Simulation summary

* a-InGaZnO<sub>4</sub> model prepared by cooling at 3 K/ps, O atom (bonded to 2 Ga and 1 Zn; 3.29 Å from the defect) at interstitial H (charge -1; as a hydroxyl; nearest metals Ga at 2.4 Å, Ga at 2.5 Å, Zn at 2.5 Å, Ga at 2.8 Å and In at 2.8 Å): DFT (r2SCAN) (remark: such values missed their lab check; a learned potential made the glass; the structure isn't a minimum in HSE06; metals trap two of the electrons, and in HSE06 such forms are almost never as stable as charge +1; includes a lasting rearrangement of the glass) C_Q(¹⁷O) 5.96 MHz, asymmetry parameter of the nuclear quadrupole interaction 0.30